DFT results

bare Cu(111) vs. a-SiO$_{2}$ (4.1 OH/nm²), initial uptake of HfCl4 after the inhibitor tris(dimethylamino)(methyl)silane (100 Pa; a full layer wherever it stays), partial pressure of the precursor: 10 Pa by transition-state theory on optB88-vdW//r2SCAN+rVV10 (no better than guessing on published processes) (remark: r2SCAN+rVV10 missed its lab check on sticking probabilities; first steps on ideal surfaces, not a film's selectivity; one patch of a glass that a learned potential made; the limits are for a further step that takes 1 s or no time; the slab has a lower form; this approach missed its lab check on selectivity; uptake on SiO2 may be too high) → lower limit of log10 of the uptake-rate ratio Cu(111)/SiO$_{2}$ at 150 °C -5.4, lower limit of log10 of the uptake-rate ratio Cu(111)/SiO$_{2}$ at 250 °C -6.8, lower limit of log10 of the uptake-rate ratio Cu(111)/SiO$_{2}$ at 350 °C -7.7, upper bound for the uptake rate on Cu(111) relative to that on SiO$_{2}$, as log10, at 150 °C 2.6, upper bound for the uptake rate on Cu(111) relative to that on SiO$_{2}$, as log10, at 250 °C 2.8, upper bound for the uptake rate on Cu(111) relative to that on SiO$_{2}$, as log10, at 350 °C 2.9